Computed values

aqueous conversion of [Cr(C2H8NO)(OH)(H2O)4]³⁺ (octahedral, quartet, ligand bound by 1 alcohol OH, protonated at amine N and coordinated alcohol O) to [Cr(C2H7NO)(H2O)5]³⁺ (octahedral, quartet, ligand bound by 1 alcohol O, protonated at amine N), balanced by liquid water; ligand, in any protonation state: ethanolamine by ωB97M-V/SMD//B3LYP-D4 with 12 explicit outer waters and a learned potential's vibrations (remark: not checked against measurements; unsure by about 10 kJ/mol) → standard Gibbs energy change at 25 °C 4.0 kJ/mol
2H-WSe2, selenium vacancy defect neighboring nitrogen at the selenium position, 2H structure, cell fixed at measured values, net charge +1, local symmetry C_3v by r2SCAN → average N–W bond length over 3 bonds to the defect N 1.945 angstrom, net spin magnetic moment 0 μ_B